First-principles data

Task: estimate the DFT-r2SCAN result for Mg3Pt2CuGa3 (P-62m).
Answer: calculated band gap 0.00 eV

Q: What does BLYP give for HfO4Zr (P-421m)?
A: The calculated band gap is 3.54 eV.

Task: estimate the DFT-HSE06 result for Sr2CdAsSb (Cmc21) (+1% biaxial strain in the (010) plane).
Answer: calculated band gap 0.94 eV

Task: estimate the B3PW91 result for Ca3Al2Se6 (R3).
Answer: calculated band gap 2.97 eV

Q: What does r²SCAN0 give for AlIn4Sb5 (I-4)?
A: The calculated band gap is 1.61 eV.

Q: What does DFT-r2SCAN give for Cu2LiNi (P4/mmm)?
A: The calculated band gap is 0.00 eV.

Task: estimate the sX-LDA result for CaInLaZn (F-43m).
Answer: calculated band gap 0.00 eV

Task: estimate the DFT-r2SCAN result for Mg2SSe (P-4m2) (+1.2% [001] uniaxial strain).
Answer: calculated band gap 3.45 eV

Task: estimate the DFT-HSE06 result for RhBiS (P213).
Answer: calculated band gap 0.97 eV

Task: estimate the TM result for B8BaCaNb2 (Immm).
Answer: calculated band gap 0.00 eV

Q: What does GFN1-xTB (tight binding) give for InB4N5 (Imm2) (at 1.5 GPa) (remark: doubtful: it relaxed to a cell whose proportions differ from the given one's by over 8%)?
A: The calculated band gap is 0.00 eV.

Q: What does GLLB-SC give for B3 BeTe ([110]–[001] shear strain: +0.75%)?
A: The calculated band gap is 3.13 eV.
Measurements on unstrained BeTe (F-43m) find a band gap of 2.8 eV.